First-principles data

Calculations on Mo_Sn in chalcopyrite CdP2Sn in No. 122 (1 in 8) with r2SCAN meta-GGA yield a unit-cell edge length a of 5.916 Å, a unit-cell edge length c of 11.53 Å, an average distance from the dopant site to its 4 nearest neighbors of 2.370 Å and a relative change in mean atomic volume of -1.174 %.

With HSE06+D3(BJ), we obtain for Cl_F (next to 1 As) in monoclinic AsCuF5 in No. 15 (1 in 20) (remark: not the ground state; doubtful) a computed width of the largest electronic gap close to E_F of 4.048 eV.

With HSE06 hybrid DFT, we obtain for Sn_Nb in double perovskite AlNbO6Sr2 (1 in 4) (remark: doubtful: the k-mesh, or the interpolation on it, may be too coarse) a computed width of the largest electronic gap close to E_F of 4.242 eV and a net spin magnetisation per cell of 0.500 Bohr magnetons.

With AM05, we obtain for the (110) surface of chalcopyrite ZnSnN2 in I-42d (6.7 Å film) a CBM depth below vacuum of 4.5 eV.

Calculations on Va_O^{0} (next to 1 Cu and 3 Ga) in trigonal ordered CuIn0.5Ga0.5O2 in No. 164 (32-atom cell, from the pure elements) with DFT-LDA (remark: doubtful: it includes the strain energy of another functional's geometry) yield a formation energy of 5.2 eV.

Calculations on Ag substituting for Rh in Zr5Rh2Pt in Fmmm (1 in 8) with HSE06 hybrid DFT yield a density of states N(E) averaged over approximately E_F ± 0.4 eV of 0.790 states/eV per atom.

Calculations on tetragonal Ga3Ti5 (101) in No. 140 (4.4 Å film) with HSE06 hybrid DFT yield a computed electronic band gap of 0.0 eV.

Calculations on Hf2ScNb5C8 in Cmmm (far pair) with r2SCAN meta-GGA yield a minimum Sc–Sc separation of 5.542 Å.

With CAM-B3LYP, we obtain for Cl substituting for O in Ba2FeNbO6 in Fm-3m (1 in 24) (remark: not the ground state; doubtful: the run may have ended in a false, metastable or unconverged electronic or spin state) a computed width of the largest electronic gap close to E_F of 3.738 eV and a computed electronic gap between occupied and empty levels of 0.000 eV.

With HSE06 hybrid DFT, we obtain for monoclinic ordered MoS0.5Te1.5 in No. 12 a computed electronic band gap of 0.9 eV.

Calculations on tetragonal AlNb5Sn2 (101) in No. 140 (6.9 Å film) with HSE06 hybrid DFT yield a computed electronic band gap of 0.0 eV.

Calculations on the (0001) surface of Pd3Cu in P63/mmc (4.4 Å film) with BEEF-vdW yield a surface energy γ of 1.3 J/m2.